DFT results

Crystal & Symmetry & Theory & Effective hole mass 19° away from the [101] direction [m₀] & Hole eff. mass (b direction) [m₀] & Hole effective mass at 20° from the c axis [m₀] \\
\hline
Ba3Al10GeO20 & C2/m & r²SCAN & 2.6 & 4.3 & 9.3 \\